Computed values

Crystal	Space group	Case	Functional	Remark	Result
Cu$_2$HfRh$_2$ScSi$_4$	C222, no. 21	-	hybrid DFT (HSE06)	-	atomic volume 14.7 Å3/atom
CdMgO$_4$Zn$_2$	I-42m, no. 121	-	PET-MAD-S 1.6+D3(BJ) (machine-learned potential)	-	C$_{44}$ 55.13 GPa; VRH Poisson's ratio 0.385; longitudinal acoustic velocity (polycrystalline average) 5.674 km s⁻¹; aggregate shear-wave velocity V$_S$ 2.457 km s⁻¹; elastic Debye temperature θ$_D$ 354.9 K
Zn2GeSiSb4	I-42m	-	PET-OMat-S (machine-learned potential)	-	bulk elastic modulus 47 GPa
Mn$_2$Sb$_2$Sr	P-3m1, no. 164	-	DFT (PBEsol)	not the ground state	formation energy per atom -0.11 eV per atom
Sr2Au3Ge	R-3m	-0.75% biaxial strain in the (0001) plane	DFT (r2SCAN)	-	electronic density of states near the Fermi level (within about 0.2 eV) 0.395 states/eV per atom; strain energy 0.974 meV atom⁻¹; half-trace of the in-plane stress tensor (compression negative) -0.988 GPa
Ni2TaAl3	Cmmm	on the lattice of Ti2TaAl3	WC	-	computed band gap 0.00 eV
AlIn3NP3	Cm	+2.4% shear strain between [100] and [010]	DFT (r2SCAN)	-	softest optical mode frequency at q = 0 (negative if unstable) 57.26 1/cm
RbTe$_2$Y	R-3m, no. 166	-	DD-PBE0	-	computed E$_g$ (direct) 3.068 eV
Ba2LaZrO6	C2/m	-	hybrid DFT (HSE06)	-	softest optical mode frequency at q = 0 (negative if unstable) 62.68 1/cm
FrRbAg2Te2	P-3m1	+2.25% shear strain between [11-20] and [1-100]	DFT (PBEsol)	-	softest optical mode frequency at q = 0 (negative if unstable) 34.11 1/cm
Cd$_2$HgMg$_2$Se$_5$	Imm2, no. 44	-	DFT (LDA)	-	directional harmonic mean hole mass ⟨1/m$_h$*⟩⁻¹ 0.227 m_e
antiperovskite CSc$_3$Tl	-	-	rev-vdW-DF2	-	atomic volume 18.6 Å3/atom
HfTiZnGa	I-4m2	-	hybrid DFT (HSE06)	-	bulk elastic modulus 117 GPa
Cr$_3$Si	Pm-3n, no. 223	-	r²SCAN-L	-	electronic density of states near the Fermi level (within about 0.2 eV) 0.694 states/eV per atom
In2Ga2NAs3	Cm	-	DFT (PBEsol)	-	formation energy per atom -0.14 eV per atom
AlSb	P42/mnm	-	DFT (LDA)	-	softest optical mode frequency at q = 0 (negative if unstable) 10.80 1/cm